Computed values

nitrided SiO2 on the polar faces of 4H-SiC, O vacancy with added H (charge +1; 0.8 Å into the amorphous SiO2 from the interface at the Si face (0001) of 4H-SiC; nearest its centre are H at 0.1 Å, Si at 1.7 Å and Si at 1.7 Å) in a stack by PBEsol on HSE06 geometries (remark: atoms' shifts narrowly missed their lab check; one small model of the interface; a lower structure may be missing) -> initial-state C 1s binding-energy shift caused by the defect (one atom 3.7 Å from the defect's centre) 0.44 eV